DFT results

compound & space group & case & functional & electronic density of states near the Fermi level (within about 0.2 eV) [states/eV per atom] & strain energy Es [meV per atom] & mean biaxial stress (tension positive) [GPa] \\
\hline
hexagonal NbWS2Se2 & P-6m2 & -1% biaxial strain parallel to (0001) & optB88-vdW & 0.505 & 2.999 & -2.401 \\